First-principles data

Mg4I3Br5, atomically thin sheet / PBE+D3(BJ) / conduction band minimum below the vacuum level 2.28 eV
CsCl-type cesium iodide(110), 13.2 Å film / HSE06@PBE / conduction band minimum below the vacuum level 1.38 eV [measured: CsI (Pm-3m): electron affinity = 0.1 eV]